With r2SCAN meta-GGA, we obtain for rhombohedral Sr4Pt2Ag [R-3m] a B_0 of 40 GPa. Calculations on EuAu3(CN)6·3H2O [P63/mcm] with r2SCAN+rVV10 yield a calculated band-gap energy of 0.00 eV. Calculations on orthorhombic Ho2Te3 [Fddd] with r2SCAN+rVV10 yield an average Bader volume per Ho atom of 17.1 Å^3 and an average Bader volume per Te atom of 44.8 Å^3. With r2SCAN meta-GGA, we obtain for monoclinic Ta4NbSn [C2/m] a maximum ρλ over the transport axes of 21.4 ×10⁻¹⁶ Ω m².